Simulation summary

Ca₂LaY intermetallic [P4mm], (110)-oriented surface, d_slab = 7.9 Å | HSE12s+SOC | workfunction 2.81 eV
Nb₂WAlC₂ (niobium tungsten aluminum carbide) [P6₃mc] | HSE06 hybrid DFT | density of states within about 0.4 eV of the Fermi energy 0.323 states/eV per atom
RuSn₂ intermetallic [I4/mcm], point defect Bi_Ru, 12.5% Bi substitution | r2SCAN meta-GGA | density of states within about 0.4 eV of the Fermi energy 0.489 states/eV per atom
Ti₂Co₂Cu intermetallic [P4/mbm], (100)-oriented surface, d_slab = 10.0 Å | r2SCAN meta-GGA | workfunction 3.93 eV
ordered InSb₂O₄Br₀.₅Cl₀.₅ [I4/mmm] | DFT (PBEsol) | static ε_r 28.2
Zr₂Cu₂P₃ (zirconium copper phosphide) [P1̄], point defect Sb_P (next to 4 Cu and 3 Zr), 1 out of 12 | r2SCAN meta-GGA | length of lattice vector a 3.701 Å | cell length b 7.054 Å | lattice parameter c 9.355 Å | average bond length at the dopant site (7 nearest neighbors) 2.666 Å | relative change in mean atomic volume 2.862 %
CaPd6Bi [P4/mmm], Sr substituting for Ca, 1 in 4 | DFT (PBEsol) | density of states within about 0.4 eV of the Fermi energy 0.539 states/eV per atom
BiTe₂ (bismuth telluride) [C2/m], point defect V_Te× (site 1 of 4), 36-atom simulation cell | HSE06+D3(BJ) | calculated maximum gap around the Fermi energy 0.885 eV | calculated energy of the lowest unoccupied state relative to the highest occupied state 0.885 eV
LiH₂AsOF₆ [Imma], point defect V_H×, 44-atom simulation cell | r²SCAN+rVV10 | calculated maximum gap around the Fermi energy 3.178 eV | calculated energy of the lowest unoccupied state relative to the highest occupied state 2.417 eV
hexagonal Mn3Sn [P63/mmc], Ge substituting for Sn, 1 in 6 | HSE06 hybrid DFT | density of states within about 0.4 eV of the Fermi energy 0.505 states/eV per atom | spin polarisation in the vicinity of the Fermi level -56.64 % | total spin magnetic moment of the cell 72.88 μ_B | maximum local spin moment 4.130 μ_B
Ir3Se2Te4 [C2/m] | SevenNet-l3i5 (machine-learned potential) | V/N 23.0 Å^3/atom
YPd₂Ga intermetallic [Pnma], (001)-oriented surface, d_slab = 8.3 Å | HSE06 hybrid DFT (remark: doubtful: it includes the strain energy of another functional's geometry) | specific surface energy 1.36 J/m²
Ca₆Mg₂O (calcium magnesium oxide) [Fm3̄m] | HISS | density of states within about 0.2 eV of the Fermi energy 0.507 states/eV per atom
MnFe₃Si₄ (manganese iron silicide) [R3], point defect Cr_Fe, 1 out of 12 | MACE-MPA-0 (machine-learned potential) | substitution energy E_sub 0.47 eV
YRuCo2Ga4 [R-3m], (10-10) surface, 4.7 Å film | DFT-LDA | net magnetic moment μ 0.14 μB per atom
MgGa₅ intermetallic [C2/m], point defect Mg_Ga× (site 1 of 3), 36-atom simulation cell | HISS | density of states within about 0.4 eV of the Fermi energy 0.313 states/eV per atom
SmCoSb₂ (samarium cobalt antimonide) [P4/nmm] | HSE06 hybrid DFT | calculated energy gap 0.00 eV
Ba6PdAu2Ag [R3], neutral Au vacancy (next to 6 Ba and 1 Pd), 30-atom cell | DFT (PBEsol) | density of states within about 0.4 eV of the Fermi energy 0.758 states/eV per atom
Hf₃Ti₂In intermetallic [Cmmm], (010)-oriented surface, d_slab = 13.2 Å | SOGGA | workfunction 4.04 eV
Sr₄Zn intermetallic [I4/mmm] | HSE06 hybrid DFT | V/N 45.7 Å^3/atom
Ir₂BiO₆ (iridium bismuth oxide) [P3̄1m], (112̄0)-oriented surface, d_slab = 5.3 Å | r2SCAN meta-GGA (remark: not the ground state) | specific surface energy 1.26 J/m²
MgLa₂Zn₄Si₃ (magnesium lanthanum zinc silicide) [C222], point defect Al_Si (4-fold site), 1 out of 9 | vdW-DF3-opt2 | density of states within about 0.4 eV of the Fermi energy 0.303 states/eV per atom
CuSi2P3 [Cc] | M06 | calculated maximum gap around the Fermi energy 1.830 eV | calculated energy of the lowest unoccupied state relative to the highest occupied state 1.830 eV
Ca2MgPt4Al3 [P-4m2], neutral Ca vacancy, 40-atom cell | rev-vdW-DF2 | density of states within about 0.4 eV of the Fermi energy 0.385 states/eV per atom